[DFT-r2SCAN] Y3LuSrSi4 (Pmmn): density = 4.80 g/cm³, energy above competing phases = 69 meV/atom, cohesive energy = 4.86 eV/atom, states at Fermi level = 0.58 per eV per atom
[DFT-r2SCAN] BaPr3Ni4 (P2/c), no spin: density = 6.81 g/cm³, states at Fermi level = 0.763 per eV per atom
[DFT-r2SCAN] Ir2RbSi2 (I4/mmm): density = 8.02 g/cm³, cohesive energy = 5.37 eV/atom, states at Fermi level = 0.363 per eV per atom
[DFT-r2SCAN] ZnCdBaO3 (C2/m): density = 6.83 g/cm³, cohesive energy = 4.07 eV/atom
[r²SCAN+U] CdI2-type manganese dioxide: density = 4.33 g/cm³, energy above competing phases = 53 meV/atom; vs lab value: MnO2 (β, P42/mnm): density = 5.03 g/cm³
[DFT-r2SCAN] Ir2Ru2B3 (R3m): density = 13.52 g/cm³, energy above competing phases = 40 meV/atom, cohesive energy = 6.75 eV/atom, states at Fermi level = 0.48 per eV per atom
[DFT-r2SCAN] BiRhPu (F-43m): density = 12.38 g/cm³, energy above competing phases = 9 meV/atom, cohesive energy = 4.28 eV/atom, states at Fermi level = 1.04 per eV per atom
[r²SCAN+rVV10] L21 AlCu2Sc: density = 5.71 g/cm³, energy above competing phases = -19 meV/atom, cohesive energy = 4.49 eV/atom, states at Fermi level = 0.36 per eV per atom
[r²SCAN+rVV10] Cd3S2F2 (P42/nmc): density = 5.24 g/cm³, energy above competing phases = 33 meV/atom, cohesive energy = 3.20 eV/atom
[DFT-r2SCAN] TiBaSi3O9 (P-6c2): density = 3.66 g/cm³, energy above competing phases = -22 meV/atom, cohesive energy = 6.51 eV/atom; vs lab value: density = 3.65 g/cm³ (benitoite, single crystal)
[DFT-r2SCAN] W6Sc3MgN12 (P312): density = 10.06 g/cm³, energy above competing phases = 3 meV/atom, cohesive energy = 6.62 eV/atom, states at Fermi level = 0.08 per eV per atom
[r²SCAN+rVV10] SrBa2Br6 (Immm): density = 4.31 g/cm³, energy above competing phases = 31 meV/atom, cohesive energy = 4.18 eV/atom
[DFT-r2SCAN] TaMg2Li3O6 (C2/m): density = 5.10 g/cm³, energy above competing phases = 16 meV/atom, cohesive energy = 5.54 eV/atom
[DFT-r2SCAN] ZnCuAgI4 (I-4): density = 5.22 g/cm³, energy above competing phases = 8 meV/atom, cohesive energy = 2.33 eV/atom
[r²SCAN+rVV10] Bi2La2K2O (I4/mmm): density = 5.59 g/cm³, energy above competing phases = 82 meV/atom, cohesive energy = 4.11 eV/atom, states at Fermi level = 0.14 per eV per atom
[DFT-r2SCAN] tetragonal Ni2BaAs2: density = 6.68 g/cm³, energy above competing phases = -7 meV/atom, cohesive energy = 4.16 eV/atom, states at Fermi level = 0.70 per eV per atom
[DFT-r2SCAN] DyNiGe2 (Cmcm): density = 8.72 g/cm³, energy above competing phases = -16 meV/atom, states at Fermi level = 0.38 per eV per atom
[DFT-PBE] Be2LaSi2 (I4/mmm): density = 4.42 g/cm³, energy above competing phases = 38 meV/atom, cohesive energy = 4.52 eV/atom, states at Fermi level = 0.41 per eV per atom
[r²SCAN+rVV10] Ba3SbI3 (R3c): density = 5.17 g/cm³, energy above competing phases = 11 meV/atom, cohesive energy = 3.82 eV/atom
[DFT-r2SCAN] Al8Mn4Ca (I4/mmm): density = 3.86 g/cm³, energy above competing phases = 17 meV/atom, cohesive energy = 3.65 eV/atom, states at Fermi level = 0.44 per eV per atom
[r²SCAN+rVV10] ThRh3Si2 (P6/mmm): density = 10.16 g/cm³, cohesive energy = 6.62 eV/atom, states at Fermi level = 0.322 per eV per atom
[DFT-r2SCAN] Hg2GeO4 (Fddd): density = 8.60 g/cm³, energy above competing phases = 2 meV/atom, cohesive energy = 3.32 eV/atom
[DFT-r2SCAN] Zr2ON2 (C2/m): density = 6.18 g/cm³, energy above competing phases = 58 meV/atom, cohesive energy = 7.11 eV/atom
[r²SCAN+rVV10] K3Au3As2 (R-3m): density = 6.66 g/cm³, energy above competing phases = -53 meV/atom, cohesive energy = 3.08 eV/atom
[DFT-r2SCAN] Al8Cu2Ni2Zr (Fmmm): density = 5.00 g/cm³, energy above competing phases = 30 meV/atom, cohesive energy = 4.43 eV/atom, states at Fermi level = 0.26 per eV per atom
[DFT-r2SCAN] Ba2BiNbO6 (Fm-3m): density = 7.00 g/cm³, energy above competing phases = 37 meV/atom, cohesive energy = 5.64 eV/atom
[DFT-r2SCAN] NiTiP (Pnma): density = 6.19 g/cm³, energy above competing phases = -111 meV/atom, cohesive energy = 5.37 eV/atom, states at Fermi level = 0.62 per eV per atom
[DFT-r2SCAN] NiLa4N (Cmcm): density = 6.61 g/cm³, cohesive energy = 4.76 eV/atom
[DFT-r2SCAN] ScLaSi (I4/mmm): density = 4.57 g/cm³, energy above competing phases = -30 meV/atom, states at Fermi level = 0.55 per eV per atom
[DFT-r2SCAN] InCsSiF6 (F-43m): density = 3.95 g/cm³, energy above competing phases = 19 meV/atom, cohesive energy = 4.52 eV/atom
[DFT-r2SCAN] NbScMg2O6 (R3): density = 4.29 g/cm³, energy above competing phases = 20 meV/atom, cohesive energy = 6.28 eV/atom
[DFT-r2SCAN] LaRhSi (P213): density = 6.87 g/cm³, energy above competing phases = -35 meV/atom, cohesive energy = 5.73 eV/atom, states at Fermi level = 0.30 per eV per atom